Computed values

| crystal | symmetry | case | method | result |
|---|---|---|---|---|
| BaPtSi3 | I4mm | substitutional Ca on the Ba site (Ca_Ba), 1 of 5 replaced | PET-MAD-S 1.6 (machine-learned potential) | substitution energy -0.02 eV |
| TiNbSi2 | Immm | (001) biaxial strain ε_∥ = +0.5%, ordered-cell indexing | PBEsol+SOC | density of states within about 0.4 eV of the Fermi level 0.517 states/eV per atom |